Simulation summary

Cu5V2O9 (P-6m2) by r²SCAN+U => formation energy per atom -1.31 eV atom⁻¹
Na2Os2Sb5 (Fmmm), spin-restricted by r²SCAN => formation energy per atom 0.08 eV atom⁻¹
RuIr2O7 (Cc) by r²SCAN+rVV10 => formation energy per atom -0.95 eV atom⁻¹
Al5BiP4 (Cm) by r²SCAN+rVV10 => formation energy per atom -0.54 eV atom⁻¹
CoGa2O5 (P-1) by r²SCAN+U => formation energy per atom -1.63 eV atom⁻¹
RbBi3S5 (Pnma) by r²SCAN+rVV10 => formation energy per atom -0.68 eV atom⁻¹
PtSc2S4 (Immm) by r²SCAN+rVV10 => formation energy per atom -1.51 eV atom⁻¹
Ir2ReO6 (P4_2/mnm) by GGA-PBEsol => formation energy per atom -1.08 eV atom⁻¹
KTcO(AsO4) (Pna2_1) by r²SCAN => formation energy per atom -1.70 eV atom⁻¹
SnWO3 (P-1), spin-restricted by r²SCAN+rVV10 => formation energy per atom -1.80 eV atom⁻¹
FeTiO3F (P2_1) by r²SCAN+U => formation energy per atom -2.69 eV atom⁻¹
Y5B (R-3m) by r²SCAN => formation energy per atom -0.11 eV atom⁻¹